Calculated properties

With PBEsol, we obtain for Ir₂Co₅Ni in #12 (-1.6% uniaxial strain along [100]) a d_max from Ir to its first coordination shell of 2.586 angstrom and an average transverse strain of 0.406 %. Calculations on IrPt3Si4 in Pm (-1.2% biaxial strain in the (010) plane) with r2SCAN yield a d_max from Ir to its first coordination shell of 2.939 angstrom and a strain perpendicular to the (010) plane of 1.375 %. With PBE, we obtain for Ir3Te5Se in Cm (-0.8% biaxial strain in the (010) plane) a d_max from Ir to its first coordination shell of 2.730 angstrom and a strain perpendicular to the (010) plane of 0.523 %. Calculations on Ti4W3IrSi8 in Pm (at 12 GPa) with PBEsol yield a d_max from Ir to its first coordination shell of 2.538 angstrom and a volume change of -5.455 %. With PBEsol, we obtain for WRuIrCo in Pmmm (+1.5% uniaxial strain along [100]) a d_max from Ir to its first coordination shell of 2.674 angstrom and an average transverse strain of -0.486 %. Calculations on Pt₃IrGe₂Si₂ in #6 (+1.5% biaxial strain in the (010) plane) with PBEsol yield a d_max from Ir to its first coordination shell of 3.026 angstrom and a strain perpendicular to the (010) plane of -1.837 %. With PBE, we obtain for W₂IrAg in #25 a d_max from Ir to its first coordination shell of 2.873 angstrom. With r2SCAN, we obtain for CaIrS₂O in #63 (at 5 GPa) a d_max from Ir to its first coordination shell of 2.329 angstrom and a volume change of -4.821 %. Calculations on IrCuAs₂I₂ in #14 (at 8 GPa) with PBE+D3(BJ) yield a d_max from Ir to its first coordination shell of 2.559 angstrom and a volume change of -8.344 %. Calculations on TaIr₃O₈ in #65 (-0.75% uniaxial strain along [001]) with PBE yield a d_max from Ir to its first coordination shell of 2.080 angstrom and an average transverse strain of 0.298 %. Calculations on Ti₄Ir₇Co in #12 (at 5 GPa) with PBEsol yield a d_max from Ir to its first coordination shell of 3.008 angstrom and a volume change of -1.793 %. With PBEsol, we obtain for Mo2IrCu in Pmm2 (at 6 GPa) a d_max from Ir to its first coordination shell of 2.774 angstrom and a volume change of -1.994 %.